Computed values

low quartz (silica), defect pair of a C-for-O substitution and a missing O atom, net spin moment: 1 μB for charge -1, 0 μB for charge -2 / HISS (remark: such values missed their lab check) / vertical emission energy for radiative capture of an electron by the defect in charge state -1 0.23 eV / vertical electron photoionization energy of the defect in charge state -2 3.45 eV / vertical emission energy for recombination of a valence band hole with the defect in charge state -2 5.52 eV / vertical excitation energy from the VBM to the defect level, initial charge state -1 8.75 eV
a layer of atomic F on the Rh(100) surface, 5.2 F atoms/nm² / r²SCAN+rVV10 on rescaled rev-vdW-DF2 geometries (remark: the same calculation in rev-vdW-DF2 missed its lab check on pure metals) / mean adsorption energy per F atom, F taken from gaseous HF minus ½ H2, negative if exothermic -0.37 eV